Relaxed structures from a DFT study of these cases, among others:
- the reaction O(surface) + 2 HF(g) → 2 F(surface) + H2O(g) on initially bare amorphous InGaZnO4, after replacing 0.9 O per nm² by 2 F each
- the reaction O(surface) + F2(g) → 2 F(surface) + 1/2 O2(g) on initially bare amorphous InGaZnO4, after replacing 0.9 O per nm² by 2 F each
- the removal of one surface atom as ZnF2(g) on initially bare amorphous InGaZnO4, after replacing 0.9 O per nm² by 2 F each
- the reaction O(surface) + 2 HF(g) → 2 F(surface) + H2O(g) on initially bare amorphous InGaZnO4, after replacing 1.7 O per nm² by 2 F each
- the reaction O(surface) + F2(g) → 2 F(surface) + 1/2 O2(g) on initially bare amorphous InGaZnO4, after replacing 1.7 O per nm² by 2 F each
- the removal of one surface atom as GaF3(g) on initially bare amorphous InGaZnO4, after replacing 1.7 O per nm² by 2 F each
- the removal of one surface atom as ZnF2(g) on initially bare amorphous InGaZnO4, after replacing 1.7 O per nm² by 2 F each
- the reaction O(surface) + 2 HF(g) → 2 F(surface) + H2O(g) on initially bare amorphous InGaZnO4, after replacing 3.4 O per nm² by 2 F each

They can include metastable forms and reference structures, such as a clean host or a free molecule. Learned potentials proposed many of the starting structures, and made any amorphous part.

The surface at one coverage (F2Ga12H6In12O50Zn12), relaxed in r2SCAN+rVV10 with the first 49 atoms held:
94
Lattice="10.829 0 0 0.3179 10.7511 0 0 0 31" pbc="T T F"
H 6.159 1.301 2.038
H 9.985 6.903 2
O 6.706 1.677 2.732
H 1.831 8.44 2.737
O 10.09 6.826 2.95
O 8.868 9.608 3.05
H 6.772 5.285 3.134
O 2.513 8.651 3.381
H 3.297 10.146 3.561
Zn 3.717 7.121 3.902
Zn 6.086 3.032 4.03
O 6.423 4.947 3.963
O 2.601 5.678 4.016
In 7.698 0.346 4.124
Zn 0.766 6.134 4.088
Ga 9.493 8.29 4.071
O 3.888 10.652 4.162
O 5.386 7.717 4.442
O 4.489 2.702 5.114
O 0.259 7.92 5.051
O 1.716 3.176 5.243
Zn 1.709 9.127 5.236
Ga 4.83 9.322 5.173
O 7.258 2.042 5.269
In 2.622 1.39 5.402
H 9.552 5.044 5.396
O 10.501 5.272 5.447
O 6.345 10.305 5.376
O 8.415 7.617 5.45
In 3.377 4.463 5.578
In 6.727 6.307 5.645
O 9.246 10.389 5.787
O 0.994 0.127 5.881
O 3.435 8.629 6.243
In 5.629 1.426 6.6
O 8.09 4.944 6.619
O 4.987 5.459 6.582
Ga 10.218 0.599 6.681
O 9.913 2.411 6.734
Zn 8.079 2.971 6.749
In 10.23 7.105 6.838
In 7.68 9.351 6.783
In 0.573 3.853 6.89
O 3.678 0.929 7.12
O 2.184 5.177 7.183
Zn 4.381 7.154 7.381
O 6.287 7.765 7.385
O 6.467 2.804 7.964
Zn 2.419 8.977 7.968
O 0.596 8.483 7.896
O 6.538 0.066 8.017
O 10.419 5.499 8.171
O 8.829 8.287 8.196
Zn 5.664 4.558 8.283
O 1.49 2.394 8.4
Ga 8.675 5.007 8.412
O 9.969 0.304 8.547
Ga 2.923 1.247 8.772
O 3.261 7.348 8.904
Ga 7.118 7.516 9.136
Ga 10.232 9.246 9.07
In 2.285 5.471 9.221
O 7.127 5.659 9.156
O 8.968 3.4 9.263
O 2.854 10.268 9.298
In 10.649 2.096 9.632
O 4.199 4.622 9.588
In 6.347 1.186 9.684
O 4.291 1.73 9.946
F 0.915 6.716 10.342
O 5.793 8.384 10.263
Zn 3.894 8.419 10.413
O 1.04 4.226 10.585
O 8.354 7.811 10.585
Ga 4.683 3.37 10.839
O 6.498 2.931 10.941
O 10.668 9.577 10.868
Ga 8.244 3.422 10.995
Zn 1.905 10.343 11.015
O 1.174 1.381 11.168
O 7.471 10.643 11.208
Zn 9.036 0.149 11.382
O 9.347 1.997 11.396
Ga 7.049 8.885 11.539
O 8.918 5 11.703
Ga 10.798 5.232 11.706
O 2.593 8.759 11.773
Zn 0.852 8.065 11.85
In 1.973 2.974 12.052
Ga 8.634 6.856 12.171
O 3.827 3.506 12.413
O 10.466 6.828 12.6
O 7.428 7.901 13.032
F 0.597 4.137 13.162

The surface at one coverage (F4Ga12H6In12O49Zn12), relaxed in r2SCAN+rVV10 with the first 49 atoms held:
95
Lattice="10.829 0 0 0.3179 10.7511 0 0 0 31" pbc="T T F"
H 6.159 1.301 2.038
H 9.985 6.903 2
O 6.706 1.677 2.732
H 1.831 8.44 2.737
O 10.09 6.826 2.95
O 8.868 9.608 3.05
H 6.772 5.285 3.134
O 2.513 8.651 3.381
H 3.297 10.146 3.561
Zn 3.717 7.121 3.902
Zn 6.086 3.032 4.03
O 6.423 4.947 3.963
O 2.601 5.678 4.016
In 7.698 0.346 4.124
Zn 0.766 6.134 4.088
Ga 9.493 8.29 4.071
O 3.888 10.652 4.162
O 5.386 7.717 4.442
O 4.489 2.702 5.114
O 0.259 7.92 5.051
O 1.716 3.176 5.243
Zn 1.709 9.127 5.236
Ga 4.83 9.322 5.173
O 7.258 2.042 5.269
In 2.622 1.39 5.402
H 9.552 5.044 5.396
O 10.501 5.272 5.447
O 6.345 10.305 5.376
O 8.415 7.617 5.45
In 3.377 4.463 5.578
In 6.727 6.307 5.645
O 9.246 10.389 5.787
O 0.994 0.127 5.881
O 3.435 8.629 6.243
In 5.629 1.426 6.6
O 8.09 4.944 6.619
O 4.987 5.459 6.582
Ga 10.218 0.599 6.681
O 9.913 2.411 6.734
Zn 8.079 2.971 6.749
In 10.23 7.105 6.838
In 7.68 9.351 6.783
In 0.573 3.853 6.89
O 3.678 0.929 7.12
O 2.184 5.177 7.183
Zn 4.381 7.154 7.381
O 6.287 7.765 7.385
O 6.467 2.804 7.964
Zn 2.419 8.977 7.968
O 0.559 8.516 7.864
O 6.569 0.093 7.981
O 10.411 5.518 8.176
Zn 5.693 4.582 8.288
O 1.498 2.399 8.373
Ga 8.672 5.015 8.421
O 8.753 8.308 8.394
O 9.979 0.33 8.546
Ga 2.923 1.251 8.773
O 3.226 7.343 8.884
Ga 10.243 9.294 9.068
O 8.953 3.368 9.206
In 2.317 5.446 9.217
O 7.153 5.715 9.179
Ga 7.076 7.568 9.2
O 2.801 10.284 9.293
In 6.355 1.264 9.617
In 10.678 2.12 9.627
O 4.241 4.656 9.595
O 4.29 1.762 9.93
O 5.689 8.544 10.056
F 0.914 6.687 10.35
Zn 3.827 8.42 10.408
O 1.094 4.196 10.545
Ga 4.695 3.393 10.849
O 6.51 2.978 10.921
O 10.633 9.554 10.871
Ga 8.267 3.39 10.963
Zn 1.909 10.351 11.048
O 7.961 7.836 11.055
O 7.499 10.734 11.066
O 1.2 1.388 11.159
Zn 9.037 0.158 11.342
O 9.388 1.999 11.382
O 9.007 4.968 11.536
Ga 6.7 9.144 11.486
Ga 10.862 5.253 11.633
O 2.543 8.743 11.764
Zn 0.808 8.069 11.873
In 1.997 2.967 12.069
Ga 8.601 6.659 12.283
O 3.839 3.533 12.417
O 10.448 6.807 12.583
F 5.769 9.197 12.958
F 0.633 4.177 13.119
F 7.588 6.588 13.695

The surface at one coverage (F8Ga12H6In12O47Zn12), relaxed in r2SCAN+rVV10 with the first 49 atoms held:
97
Lattice="10.829 0 0 0.3179 10.7511 0 0 0 31" pbc="T T F"
H 6.159 1.301 2.038
H 9.985 6.903 2
O 6.706 1.677 2.732
H 1.831 8.44 2.737
O 10.09 6.826 2.95
O 8.868 9.608 3.05
H 6.772 5.285 3.134
O 2.513 8.651 3.381
H 3.297 10.146 3.561
Zn 3.717 7.121 3.902
Zn 6.086 3.032 4.03
O 6.423 4.947 3.963
O 2.601 5.678 4.016
In 7.698 0.346 4.124
Zn 0.766 6.134 4.088
Ga 9.493 8.29 4.071
O 3.888 10.652 4.162
O 5.386 7.717 4.442
O 4.489 2.702 5.114
O 0.259 7.92 5.051
O 1.716 3.176 5.243
Zn 1.709 9.127 5.236
Ga 4.83 9.322 5.173
O 7.258 2.042 5.269
In 2.622 1.39 5.402
H 9.552 5.044 5.396
O 10.501 5.272 5.447
O 6.345 10.305 5.376
O 8.415 7.617 5.45
In 3.377 4.463 5.578
In 6.727 6.307 5.645
O 9.246 10.389 5.787
O 0.994 0.127 5.881
O 3.435 8.629 6.243
In 5.629 1.426 6.6
O 8.09 4.944 6.619
O 4.987 5.459 6.582
Ga 10.218 0.599 6.681
O 9.913 2.411 6.734
Zn 8.079 2.971 6.749
In 10.23 7.105 6.838
In 7.68 9.351 6.783
In 0.573 3.853 6.89
O 3.678 0.929 7.12
O 2.184 5.177 7.183
Zn 4.381 7.154 7.381
O 6.287 7.765 7.385
O 6.467 2.804 7.964
Zn 2.419 8.977 7.968
O 0.535 8.503 7.857
O 6.527 0.093 8.005
O 10.433 5.497 8.126
Zn 5.432 4.373 8.197
O 1.475 2.486 8.361
Ga 8.719 4.987 8.441
O 8.734 8.402 8.443
O 9.955 0.36 8.521
Ga 2.757 1.215 8.698
O 3.257 7.351 8.891
Ga 7.078 7.705 9.079
Ga 10.292 9.35 9.086
O 2.452 10.362 9.176
O 8.957 3.362 9.27
In 2.306 5.459 9.277
O 7.433 5.903 9.416
O 4.187 4.452 9.578
In 6.423 1.293 9.667
In 10.698 2.066 9.67
F 4.273 1.51 9.779
O 5.825 8.401 10.207
O 0.947 4.309 10.505
F 10.633 6.783 10.557
Zn 4.097 7.6 10.737
O 6.519 3.014 10.909
O 10.695 9.593 10.861
O 1.382 1.401 11.04
Zn 1.806 10.227 10.997
O 7.568 10.701 11.035
Ga 8.316 3.276 11.051
Ga 5.007 4.2 11.268
F 2.823 6.173 11.257
O 9.476 1.954 11.44
Ga 7.476 6.096 11.406
O 8.105 7.801 11.552
Ga 6.798 9.154 11.624
Ga 10.726 5.296 11.728
O 5.761 5.792 11.739
F 3.012 8.936 11.67
Zn 9.049 0.173 11.801
O 8.855 4.896 11.764
In 2.087 3.099 11.888
Zn 9.99 8.165 12.059
O 3.941 3.363 12.429
F 0.575 4.068 13.031
F 10.712 6.635 13.027
F 5.779 9.17 13.034
F 9.458 9.673 13.228

The surface at one coverage (F8Ga12H6In12O47Zn12), relaxed in r2SCAN+rVV10 with the first 49 atoms held:
97
Lattice="10.829 0 0 0.3179 10.7511 0 0 0 31" pbc="T T F"
H 6.159 1.301 2.038
H 9.985 6.903 2
O 6.706 1.677 2.732
H 1.831 8.44 2.737
O 10.09 6.826 2.95
O 8.868 9.608 3.05
H 6.772 5.285 3.134
O 2.513 8.651 3.381
H 3.297 10.146 3.561
Zn 3.717 7.121 3.902
Zn 6.086 3.032 4.03
O 6.423 4.947 3.963
O 2.601 5.678 4.016
In 7.698 0.346 4.124
Zn 0.766 6.134 4.088
Ga 9.493 8.29 4.071
O 3.888 10.652 4.162
O 5.386 7.717 4.442
O 4.489 2.702 5.114
O 0.259 7.92 5.051
O 1.716 3.176 5.243
Zn 1.709 9.127 5.236
Ga 4.83 9.322 5.173
O 7.258 2.042 5.269
In 2.622 1.39 5.402
H 9.552 5.044 5.396
O 10.501 5.272 5.447
O 6.345 10.305 5.376
O 8.415 7.617 5.45
In 3.377 4.463 5.578
In 6.727 6.307 5.645
O 9.246 10.389 5.787
O 0.994 0.127 5.881
O 3.435 8.629 6.243
In 5.629 1.426 6.6
O 8.09 4.944 6.619
O 4.987 5.459 6.582
Ga 10.218 0.599 6.681
O 9.913 2.411 6.734
Zn 8.079 2.971 6.749
In 10.23 7.105 6.838
In 7.68 9.351 6.783
In 0.573 3.853 6.89
O 3.678 0.929 7.12
O 2.184 5.177 7.183
Zn 4.381 7.154 7.381
O 6.287 7.765 7.385
O 6.467 2.804 7.964
Zn 2.419 8.977 7.968
O 0.565 8.516 7.844
O 6.601 0.114 7.993
O 1.442 2.189 8.13
Zn 5.831 4.631 8.204
O 10.415 5.437 8.203
O 8.783 8.275 8.42
O 9.851 0.305 8.501
Ga 2.873 1.183 8.738
Ga 8.81 4.873 8.873
O 3.327 7.4 8.925
Ga 7.127 7.533 9.066
Ga 10.268 9.301 9.104
In 2.42 5.455 9.234
O 7.2 5.711 9.234
O 8.793 2.996 9.262
In 7.32 1.409 9.412
In 10.661 2.162 9.386
O 2.894 10.217 9.373
O 4.361 4.679 9.52
Zn 4.179 8.648 10.201
O 6.093 8.592 10.151
O 3.53 1.973 10.255
O 1.162 3.977 10.334
Ga 4.717 3.317 10.656
F 1.305 6.495 10.743
O 10.975 9.344 10.769
O 8.299 10.723 10.773
O 6.443 2.78 10.865
O 9.236 4.923 10.87
O 0.407 1.246 11.125
Zn 1.89 10.254 11.157
Ga 7.233 9.359 11.431
Ga 0.217 5.136 11.546
O 8.38 7.919 11.536
Ga 7.845 3.696 11.644
F 3.047 8.778 11.707
Zn 9.592 0.383 11.803
In 1.997 2.517 11.77
F 8.902 2.325 12.219
F 3.759 3.673 12.222
Ga 8.5 6.24 12.216
Zn 10.384 8.23 12.192
F 2.439 0.701 12.6
O 7.308 5.023 12.73
O 10.304 6.409 12.725
F 6.231 9.862 12.766
F 0.85 3.925 12.885
F 10.082 9.868 13.234

The surface at one coverage (F14Ga12H6In12O44Zn12), relaxed in r2SCAN+rVV10 with the first 49 atoms held:
100
Lattice="10.829 0 0 0.3179 10.7511 0 0 0 31" pbc="T T F"
H 6.159 1.301 2.038
H 9.985 6.903 2
O 6.706 1.677 2.732
H 1.831 8.44 2.737
O 10.09 6.826 2.95
O 8.868 9.608 3.05
H 6.772 5.285 3.134
O 2.513 8.651 3.381
H 3.297 10.146 3.561
Zn 3.717 7.121 3.902
Zn 6.086 3.032 4.03
O 6.423 4.947 3.963
O 2.601 5.678 4.016
In 7.698 0.346 4.124
Zn 0.766 6.134 4.088
Ga 9.493 8.29 4.071
O 3.888 10.652 4.162
O 5.386 7.717 4.442
O 4.489 2.702 5.114
O 0.259 7.92 5.051
O 1.716 3.176 5.243
Zn 1.709 9.127 5.236
Ga 4.83 9.322 5.173
O 7.258 2.042 5.269
In 2.622 1.39 5.402
H 9.552 5.044 5.396
O 10.501 5.272 5.447
O 6.345 10.305 5.376
O 8.415 7.617 5.45
In 3.377 4.463 5.578
In 6.727 6.307 5.645
O 9.246 10.389 5.787
O 0.994 0.127 5.881
O 3.435 8.629 6.243
In 5.629 1.426 6.6
O 8.09 4.944 6.619
O 4.987 5.459 6.582
Ga 10.218 0.599 6.681
O 9.913 2.411 6.734
Zn 8.079 2.971 6.749
In 10.23 7.105 6.838
In 7.68 9.351 6.783
In 0.573 3.853 6.89
O 3.678 0.929 7.12
O 2.184 5.177 7.183
Zn 4.381 7.154 7.381
O 6.287 7.765 7.385
O 6.467 2.804 7.964
Zn 2.419 8.977 7.968
O 0.613 8.404 7.909
O 6.581 0.103 7.995
O 10.421 5.452 8.162
Zn 5.707 4.589 8.253
O 8.805 8.24 8.311
O 10.03 0.172 8.423
O 1.379 2.305 8.434
Ga 8.691 4.992 8.528
Ga 2.877 1.23 8.755
O 3.306 7.465 8.965
Ga 7.124 7.567 9.128
Ga 10.258 9.201 9.093
In 2.314 5.605 9.219
O 7.114 5.711 9.156
In 10.305 2.006 9.347
O 8.74 3.321 9.376
O 2.775 10.278 9.439
In 6.437 1.326 9.632
O 4.242 4.79 9.559
F 5.657 8.649 9.657
O 4.245 1.852 9.811
F 8.381 0.861 10.357
F 1.022 6.855 10.524
Zn 3.845 8.694 10.477
O 1.24 4.339 10.552
Ga 4.625 3.433 10.676
O 10.647 9.555 10.807
O 6.385 3.036 10.937
O 9.201 5.3 10.92
O 7.804 7.936 10.86
Zn 1.614 10.555 11.048
O 0.188 1.47 11.211
Ga 8.03 3.823 11.184
F 6.261 10.673 11.168
Ga 10.948 5.49 11.538
F 2.333 8.832 11.828
In 1.597 2.813 11.927
Zn 9.431 0.455 12.03
Ga 6.872 9.102 11.976
Ga 8.445 6.665 12.094
F 5.099 8.609 12.132
F 2.545 1.024 12.191
F 3.569 3.597 12.186
F 8.848 2.625 12.299
Zn 0.26 8.476 12.352
F 7.306 5.185 12.463
O 10.235 6.839 12.676
F 8.194 10.173 12.738
F 0.566 4.258 13.022
F 7.446 7.762 13.302
F 10.984 10.208 13.255

The surface at one coverage (F18Ga12H6In12O42Zn12), relaxed in r2SCAN+rVV10 with the first 49 atoms held:
102
Lattice="10.829 0 0 0.3179 10.7511 0 0 0 31" pbc="T T F"
H 6.159 1.301 2.038
H 9.985 6.903 2
O 6.706 1.677 2.732
H 1.831 8.44 2.737
O 10.09 6.826 2.95
O 8.868 9.608 3.05
H 6.772 5.285 3.134
O 2.513 8.651 3.381
H 3.297 10.146 3.561
Zn 3.717 7.121 3.902
Zn 6.086 3.032 4.03
O 6.423 4.947 3.963
O 2.601 5.678 4.016
In 7.698 0.346 4.124
Zn 0.766 6.134 4.088
Ga 9.493 8.29 4.071
O 3.888 10.652 4.162
O 5.386 7.717 4.442
O 4.489 2.702 5.114
O 0.259 7.92 5.051
O 1.716 3.176 5.243
Zn 1.709 9.127 5.236
Ga 4.83 9.322 5.173
O 7.258 2.042 5.269
In 2.622 1.39 5.402
H 9.552 5.044 5.396
O 10.501 5.272 5.447
O 6.345 10.305 5.376
O 8.415 7.617 5.45
In 3.377 4.463 5.578
In 6.727 6.307 5.645
O 9.246 10.389 5.787
O 0.994 0.127 5.881
O 3.435 8.629 6.243
In 5.629 1.426 6.6
O 8.09 4.944 6.619
O 4.987 5.459 6.582
Ga 10.218 0.599 6.681
O 9.913 2.411 6.734
Zn 8.079 2.971 6.749
In 10.23 7.105 6.838
In 7.68 9.351 6.783
In 0.573 3.853 6.89
O 3.678 0.929 7.12
O 2.184 5.177 7.183
Zn 4.381 7.154 7.381
O 6.287 7.765 7.385
O 6.467 2.804 7.964
Zn 2.419 8.977 7.968
O 6.61 0.15 8.007
O 0.682 8.162 8.064
Zn 5.827 4.601 8.186
O 10.441 5.453 8.174
O 1.248 2.368 8.316
O 8.835 8.246 8.299
O 10.08 0.084 8.398
Ga 8.707 4.945 8.512
Ga 2.635 1.211 8.605
O 3.257 7.368 8.963
In 1.73 5.956 9.08
O 7.189 5.724 9.159
Ga 7.158 7.586 9.155
Ga 10.318 9.141 9.169
O 2.538 10.353 9.272
In 10.318 1.913 9.424
O 8.889 3.426 9.548
F 4.553 4.68 9.635
In 6.616 1.421 9.655
F 5.574 8.435 9.687
F 3.617 2.135 9.861
F 8.538 0.867 10.329
O 1.492 4.489 10.541
F 0.399 6.859 10.512
Zn 3.996 7.932 10.792
O 6.454 3.039 10.892
O 7.795 7.916 10.884
O 10.694 9.542 10.866
F 6.367 10.651 10.949
Zn 1.782 10.483 11.11
O 0.469 1.49 11.157
Ga 8.148 3.755 11.409
Ga 5.374 4.553 11.375
In 2.17 2.748 11.559
F 4.524 6.22 11.601
F 2.391 8.657 11.645
O 9.411 5.176 11.685
Ga 0.399 5.26 11.844
Ga 6.886 9.148 11.995
Zn 9.63 0.388 12.091
F 2.813 0.881 12.117
O 6.976 5.117 12.149
F 3.977 3.662 12.219
Ga 8.156 6.573 12.188
F 5.085 8.903 12.203
Zn 0.385 8.324 12.344
F 8.89 2.371 12.378
F 8.226 10.2 12.697
F 1.15 6.546 12.904
F 0.958 3.819 12.958
F 9.578 7.453 13.015
F 0.375 10.125 13.229
F 7.096 7.741 13.297
